r2SCAN meta-GGA gives the Sn3AuBa(101) surface (space group No. 107) (outermost layer Sn, subsurface Au) a workfunction of 4.35 eV.
r2SCAN meta-GGA gives the Sn3Sr5(101) surface (space group No. 140) (outermost layer Sr, subsurface Sn) a workfunction of 3.12 eV.
r2SCAN meta-GGA predicts that the RhRuMnTa(100) surface (space group No. 216) (outermost layer TaMn, subsurface RuRh) has a workfunction of 4.15 eV.
r2SCAN meta-GGA predicts that the GaNi2Ti2Sb(112) surface (space group No. 122) (outermost layer Ti, subsurface Ti and 2 Ni) has a workfunction of 3.62 eV.
r2SCAN meta-GGA predicts that the (11-1) surface of Ca2Fe7O11 (space group C2/m) (ending in CaFeO2 over O) has a workfunction of 2.47 eV.
r2SCAN meta-GGA gives the (101) surface of SrAu2Ge2 (space group I4/mmm) (ending in half a plane of Sr over Au) a workfunction of 3.18 eV.
r2SCAN meta-GGA gives the C15 Pd2Ca(110) surface (space group No. 227) (outermost layer a half-occupied layer of Pd, subsurface CaPd) a workfunction of 3.77 eV.
r2SCAN meta-GGA predicts that the (100) surface of B2 YMg (space group Pm-3m) (ending in Y over Mg) has a workfunction of 2.94 eV.
r2SCAN meta-GGA gives the (101) surface of MnRuO4 (space group I41md) (ending in Mn over O) a workfunction of 3.58 eV.
r2SCAN meta-GGA predicts that the InMg3(0001) surface (space group No. 194) (outermost layer InMg3, subsurface InMg3) has a workfunction of 3.66 eV.
r2SCAN meta-GGA gives the Al5Mo(0001) surface (space group No. 150) (outermost layer MoAl2, subsurface 3 Al, MoAl2, 3 Al, MoAl2, 3 Al, MoAl2, 3 Al, MoAl2, 3 Al and Al) a workfunction of 4.22 eV.
r2SCAN meta-GGA gives the (001) surface of Ca2Al3Si4 (space group Cmc21) (ending in Al over Al and Al) a workfunction of 3.95 eV.